Computed values

HfNbVN₃ (Cm) by PET-OMAD-S (machine-learned potential) -> lowest optical phonon frequency at Γ (imaginary shown as negative) 168.1 cm^-1